{"compound": "O/W(110) at a coverage of 4.7 atoms/nm²", "system": "recoil ejection of O from the surface, primary knock-on atom O, 0.01 Å deeper than the outermost atom, 3 O–W bonds to the slab, directed along the normal toward vacuum, 0.85 nm² cell, 0 K", "method": "r²SCAN", "mean length of its O-W bonds to the surface (before the kick) [Å]": 2.07, "Bader charge of the kicked O (before the kick) [e]": -1.06, "mean Bader charge of the W bonded to it (before the kick) [e]": 0.38}